With r²SCAN, we obtain for a (0001)-oriented surface of Sc2C (discandium carbide) (P-3m1) a surface energy of 0.97 J/m². Calculations on the (100) surface of Ag3VTe4 (P-43m) with r²SCAN+rVV10 yield a surface energy of 0.39 J/m².